Calculated properties

substitutional La on an Si site near the amorphous La2O3/amorphous SiO2 interface, distance to interface 1 = 3.0 Å, in a-SiO2, O coordination number 4 by TASK (remark: one site in one model; shallow levels aren't counted; includes a wider rearrangement of the stack) => charge state stable throughout the band gap of amorphous La2O3 -1 e